Simulation summary

a shorted capacitor of polar (Pca21) Hf0.5Zr0.5O2 (001) between O-ended IrO2(100) electrodes, 8 cation planes thick, ordered alloy, rutile IrO2 strained to fit the film, abrupt single-domain model, polarization counted from cubic fluorite, with 1 O added for each outermost cation at its top interface, polarized away from the top interface, planes counted from the interface that the polarization points away from by r2SCAN+rVV10 (remark: not checked against measurements; the film became distorted at an interface) -> out-of-plane polar off-centering of cations relative to anions in cation plane 7 0.16 Å